First-principles data

Compound; System; Functional; Remark; Length of the Cl–Zn bond formed in the reaction, in the product geometry [Å]
fluorinated wurtzite ZnO(10-10), with 11.9 F per nm²; ligand transfer F* + BFCl2 → Cl* + BF2Cl, which hands Cl to a top Zn atom (originally bonded to 4 F and 1 O), 1.34 nm² cell; r2SCAN+rVV10; the surface is metastable, as it has a lower form; 2.29